Computed values

## gaseous SiCl(NH2)2, name: diamidochlorosilicon
G0W0@ωB97X-D3(BJ)//ωB97X-D3(BJ) results
remark: not checked against measurements
binding energy of occupied level 13 counted down from the HOMO, degenerate levels counted once: 17.8 eV
binding energy of occupied level 14 counted down from the HOMO, degenerate levels counted once: 24.8 eV
binding energy of occupied level 15 counted down from the HOMO, degenerate levels counted once: 26.8 eV
binding energy of occupied level 16 counted down from the HOMO, degenerate levels counted once: 27.5 eV

## p(2×2) buckled-dimer model of the bare Si0.5Ge0.5(100) surface, one impact of a neutral 35 eV Ar atom, incident along the normal, aimed at a point 0.1 Å from the highest atom, which is Ge, on a line that passes 0.09 Å from Ge at the top and 1.84 Å from Ge 1.7 Å below the top, slab at 0 K, depths below the host's highest atom, negative above it
r2SCAN molecular dynamics results
remark: the slab is thin for this impact; one trajectory, not a mean
depth z of the projectile 1 fs into the simulation: -3.87 Å
depth z of the projectile 6 fs into the simulation: -3.22 Å
depth z of the projectile 11 fs into the simulation: -2.57 Å
depth z of the projectile 16.2 fs into the simulation: -1.92 Å
depth z of the projectile 23.4 fs into the simulation: -1.23 Å
depth z of the projectile 43.8 fs into the simulation: -1.71 Å

## 4H-SiC (P6_3mc, no. 186), complex formed by a Mg dopant on a Si site and a P dopant on a C site (Mg_Si–P_C), 4H polytype, charge +1, spin 1, on the quasi-cubic site of C and the quasi-cubic site of Si, about Cs symmetry, nucleus: Si with 4 C at 1.85 to 1.88 Å, 1.85 Å from the atom with the most spin, mean of 2 alike, the lower in isotropic coupling's size of 2 such
PBEsol on HSE06 geometries results
Voronoi spin population of the atom: 0.005 electrons

## polar orthorhombic (Pca21) HfO2 with Sn on 6.25% of the cation sites, (001) film at -2% biaxial strain, one quasi-random Hf30Sn2O64 cell, uniform polarization reversal with the polar and spacer layers swapping roles
HSE06 on r2SCAN+rVV10 geometries results
remark: not checked against measurements
polarization reversal barrier: 81.1 meV per formula unit

## hexagonal Ti2AlN (P6_3/mmc, no. 194), O at a vacancy trap on the Ti sublattice
RPBE on rescaled r2SCAN geometries results
remark: not checked against measurements
common logarithm of the vacancy content per matrix atom that puts half of the O in O–vacancy complexes at 100 °C: -3.9
common logarithm of the vacancy content per matrix atom that puts half of the O in O–vacancy complexes at 400 °C: -2.4
common logarithm of the vacancy content per matrix atom that puts half of the O in O–vacancy complexes at 800 °C: -1.7

## cubic Y2O3 (Ia-3, no. 206), complex formed by a Ca dopant on an Y site and a Ge dopant on an Y site (Ca_Y–Ge_Y), charge +2, spin 1, on the Y site with 6 O at a mean 2.28 Å and the Y site with 6 O at a mean 2.28 Å, about C1 symmetry, nucleus: Y with 6 O at 2.20 to 2.46 Å, 4.7 Å from the atom with the most spin
PBEsol on HSE06 geometries results
remark: the isotropic part lacks core polarization
isotropic HFCC of ⁸⁹Y: 3.39 MHz
⁸⁹Y uniaxial hyperfine constant (A∥ − a_iso)/2: 0.07 MHz

## tetragonal Al3Hf (I4/mmm, no. 139), free-standing (001) nanofilm (thickness 2.88 nm), D0₂₂ structure, 13 atomic layers, Al-terminated on both faces, 300 K, current along [110]
PBEsol on rescaled r2SCAN geometries results
remark: not checked against measurements
ballistic conductance per unit width: 14.5 G₀/nm
Sharvin conductance per unit cross section GSh/A: 0.390 ×10¹⁵ S/m²
ballistic G/A as a fraction of the bulk value: 0.843
relative conductivity σ/σ_bulk (constant-τ approximation, same τ for both): 0.659

## In2O3 (amorphous), O atom (bonded to 4 In; 3.76 Å from the defect) at interstitial H (charge -1; as a hydroxyl; nearest metals In at 2.6 Å, In at 2.7 Å, In at 2.7 Å, In at 2.8 Å and In at 2.9 Å)
LAK on r2SCAN geometries results
remark: such values missed their lab check; a learned potential made the glass; it may ionize in a larger cell; metals trap two of the electrons, and in HSE06 such forms are almost never as stable as charge +1; includes a lasting rearrangement of the glass
electric quadrupole coupling constant C_Q of the O-17 nucleus: 2.57 MHz

## cubic ZrN (Fm-3m, no. 225), uniaxial tension along [111] superimposed on a constant hydrostatic pressure of 8 GPa, other stress components relaxed, stress and strain relative to the hydrostatic state
r2SCAN results
remark: past the first instability in r2SCAN
dilatation at 22.5% applied strain in tension: 12.0 %
dilatation at 25% applied strain in tension: 13.8 %
dilatation at 27.5% applied strain in tension: 15.7 %
dilatation at 30% applied strain in tension: 17.6 %
dilatation at 32.5% applied strain in tension: 19.6 %
dilatation at 35% applied strain in tension: 21.7 %

## tetragonal (P42/nmc) HfO2 co-doped with 3.12 at.% Sc and 3.12 at.% P (cation basis), fully relaxed, single Hf30ScPO64 SQS
r2SCAN results
remark: the same calculation in r2SCAN+rVV10 missed its lab check; the tetragonal cell is distorted, and is tetragonal only on average; the cell is held, and may deform if free; linear only in small fields
average clamped static dielectric constant: 44.5
lowest principal static dielectric constant at constant strain: 21.1
intermediate principal static κ at fixed strain: 51.6
largest principal static dielectric constant at fixed strain: 60.7

## gas-phase dissociative electron attachment e⁻ + HfCpBr2 → HfBr2⁻ + Cp
CCSD(T)//ωB97X-D3(BJ) results
remark: not checked against measurements
thermochemical reaction threshold ΔE(0 K): 3.25 eV

## hexagonal ZrB2 (P6/mmm, no. 191), potassium impurity atoms dissolved, chemical potentials bounded by the elemental phases or spontaneous vacancy formation, competing compounds not considered
RPBE on r2SCAN geometries results
remark: the same calculation in r2SCAN missed its lab check; may not be converged with the cell's size; this route is in doubt
equilibrium Ea for Zr-vacancy-assisted diffusion from the ground-state site, Zr-rich: 10.19 eV
activation energy for Zr-vacancy-mediated diffusion at equilibrium under B-rich conditions, referenced to the most stable site: 7.20 eV